{"formula": "monoclinic Sr2N2Cl", "sg": "C2/c", "case": "(0 1 0) face, film 4.1 angstroms in thickness", "xc": "r²SCAN", "density of states within about 0.2 eV of the Fermi energy [states/eV per atom]": 0.435}